Computed values

| crystal | space group | case | theory | change in relaxation volume upon pair formation [Å^3] | largest shift in position of any host atom [Å] | partial charge on hydrogen from Bader analysis [e] | closest H-Cu contact [Å] | partial charge on sulfur from Bader analysis [e] | closest S-Cu contact [Å] |
|---|---|---|---|---|---|---|---|---|---|
| Cu | No. 225 | interstitial-substitutional H-S pair (S on the Cu site), 108-atom host supercell, defects separated by 2.49 Å, no host atom adjacent to both, 5 copper atoms next to the hydrogen | DFT (r2SCAN) | 1.8 | 0.11 | -0.28 | 1.66 | -0.74 | 2.32 |